Calculated properties

We ran r2SCAN meta-GGA on Ge1 Pb3 Te12 (#139) and found that its average volume per atom is 33 A^3/atom. When the (110) surface of Ti5TaCo4 (P4/mmm) (6.3 Å film) is calculated with GGA-PBEsol, the DOS within ~0.2 eV of EF is 0.909 states/eV per atom, the spin polarization near EF is -3.35 % and the maximum atom-resolved spin moment is 0.172 Bohr magnetons. We ran GGA-PBEsol on the Au2 Pd1 Sn4 (110) surface (#12) (slab thickness = 11.7 Å) (remark: doubtful: this method may have relaxed the cell to another structure than the given one) and found that its DOS within ~0.2 eV of EF is 0.438 states/eV per atom. When the Ba1 Ca1 Ga1 Ir1 (112̄0) surface (#160) (slab thickness = 4.3 Å) is calculated with HSE06 hybrid DFT (remark: doubtful: it includes the strain energy of another functional's geometry), the surface formation energy is 0.5 J/m². When the Fe1 Mn1 (112̄0) surface (#187) (slab thickness = 7.3 Å) is calculated with N12 (remark: doubtful: it includes the strain energy of another functional's geometry), the surface formation energy is 3.4 J/m². When Sb substituting for Se (site 3 of 4) in W3VSe8 (P-6m2) (1 in 24) is calculated with PBEsol+DMFT, the maximum dynamically screened moment of a d shell in the paramagnetic state is 0.619 Bohr magnetons and the largest instantaneous d-electron local moment is 1.905 Bohr magnetons. When the Ir1 Si1 Ta1 (110) surface (#62) (slab thickness = 8.1 Å) is calculated with PET-OMAD-S (machine-learned potential), the surface formation energy is 2.8 J/m². We ran mBJ on As1 Ga2 In3 P4 (#8) and found that its calculated largest eigenvalue gap in the neighborhood of the Fermi level is 1.573 eV and its calculated electronic gap between occupied and empty levels is 1.573 eV. We ran MS-B86bl on Pt1 Te1 (#166) and found that its DOS within ~0.4 eV of EF is 0.438 states/eV per atom. When Heusler FeCo2Ge (Fm-3m) is calculated with TM (remark: doubtful), the spin polarization near EF is -59.52 %. When Mg2 O8 Os1 Ru1 (#3) is calculated with r2SCAN meta-GGA (remark: doubtful), the total magnetic moment per atom is 0.2 μB/atom. When a neutral sulfur vacancy in a sheet of Ga2 S1 Te1 (32-atom supercell, elemental reference states) is calculated with GGA-PBEsol, the defect formation energy is 2.6 eV. When Al2 Cu1 Ni3 (#65) is calculated with GGA-PBEsol, the Debye temperature from elastic wave velocities is 483.1 K. We ran r2SCAN+D3(BJ) on Nb2 Pd1 Se6 (#12) and found that its DOS within ~0.4 eV of EF is 0.181 states/eV per atom. We ran r2SCAN meta-GGA on the (10-10) surface of BaPdAg2In4 (R-3m) (6.7 Å film) and found that its DOS within ~0.2 eV of EF is 0.389 states/eV per atom. We ran r2SCAN+rVV10 on the Ga1 Ti3 (100) surface (#59) (slab thickness = 4.6 Å) and found that its DOS within ~0.2 eV of EF is 1.583 states/eV per atom.